First-principles data

[HSE06 hybrid DFT] cubic LuLiC (F-43m), in the unit cell of LiScC: calculated lowest direct band-gap energy E_dir = 1.411 eV
[HSE06 hybrid DFT] monoclinic GeHfO4 (P2_1/c): calculated lowest direct band-gap energy E_dir = 4.447 eV